Computed values

| Crystal | Symmetry | Case | Functional | Remark | Result |
|---|---|---|---|---|---|
| Heusler FeCo<sub>2</sub>In | Fm-3m | uniaxial strain ε = +2% along [111] | TPSS | doubtful | density of states within about 0.2 eV of the Fermi level 0.326 states/eV per atom; spin polarisation near the Fermi level 25.11 % |
| orthorhombic FeCoPtNi | Pmm2 | +1.6% strain along the [010] axis, no transverse cell relaxation | DFT (PBEsol) | - | density of states within about 0.2 eV of the Fermi level 1.024 states/eV per atom; mean Fermi velocity 2.751 10⁵ m/s; spin polarisation near the Fermi level -62.22 %; largest spin moment on one atom 2.773 μB; uniaxial stress, positive in tension 4.306 GPa |
| Mn2SbCl | P3m1 | - | DFT (PBEsol) | doubtful: the cell's symmetry or starting geometry may have kept it from a lower structure | density of states within about 0.2 eV of the Fermi level 0.515 states/eV per atom; mean Fermi velocity 2.686 10⁵ m/s; spin polarisation near the Fermi level -52.17 %; largest spin moment on one atom 4.193 μB |
| orthorhombic Fe<sub>3</sub>CoNi<sub>2</sub> | Pmmm | at p = 7.5 GPa | DFT (PBE) | - | density of states within about 0.2 eV of the Fermi level 0.885 states/eV per atom; spin polarisation near the Fermi level -45.58 %; largest spin moment on one atom 2.587 μB |
| trigonal Ni<sub>2</sub>In<sub>3</sub> | P-3m1 | at p = 4 GPa | r2SCAN meta-GGA | - | density of states within about 0.2 eV of the Fermi level 0.299 states/eV per atom |
| trigonal InBNAs | P3m1 | - | rev-vdW-DF2 | - | density of states within about 0.2 eV of the Fermi level 0.377 states/eV per atom |
| rhombohedral BePbSTe | R3m | - | LDA (VWN) | doubtful | density of states within about 0.2 eV of the Fermi level 0.261 states/eV per atom |
| W2CoNi | Pmmm | - | DFT-LDA | - | density of states within about 0.2 eV of the Fermi level 0.740 states/eV per atom; mean Fermi velocity 3.769 10⁵ m/s |
| rhombohedral InBi | R-3m | - | r2SCAN meta-GGA | - | density of states within about 0.2 eV of the Fermi level 0.560 states/eV per atom; mean Fermi velocity 11.65 10⁵ m/s; energy relative to the F-43m structure 217.3 meV/atom |
| tetragonal FeNiCdPb | P4mm | - | r2SCAN meta-GGA | - | density of states within about 0.2 eV of the Fermi level 0.675 states/eV per atom; mean Fermi velocity 3.422 10⁵ m/s; spin polarisation near the Fermi level -52.01 %; largest spin moment on one atom 2.886 μB |
| trigonal ZrTaSnSe<sub>6</sub> | P3m1 | at p = 4 GPa | DFT-LDA | - | density of states within about 0.2 eV of the Fermi level 0.316 states/eV per atom |
| alpha-MoB2 | P6/mmm | +2.25% shear strain between [0001] and [11-20] | DFT-LDA | - | density of states within about 0.2 eV of the Fermi level 0.464 states/eV per atom; mean Fermi velocity 6.740 10⁵ m/s; energy relative to the unstrained cell 2.174 meV/atom; shear stress 3.719 GPa |
| hexagonal RhCo<sub>4</sub>Ag | P-6 | (10-10)-plane biaxial strain: +4.5%, cell clamped out of plane | DFT (PBEsol) | - | density of states within about 0.2 eV of the Fermi level 1.000 states/eV per atom; spin polarisation near the Fermi level -68.85 %; largest spin moment on one atom 1.909 μB |
| V3Ga | P63/mmc | - | DFT-LDA | - | density of states within about 0.2 eV of the Fermi level 1.806 states/eV per atom; largest spin moment on one atom 0.000 μB |
| W3Mo2 | Fmmm | - | DFT (PBEsol) | - | density of states within about 0.2 eV of the Fermi level 0.536 states/eV per atom |
| Au2AgSb | P-6m2 | - | DFT (PBE) | - | density of states within about 0.2 eV of the Fermi level 0.440 states/eV per atom; mean Fermi velocity 8.397 10⁵ m/s |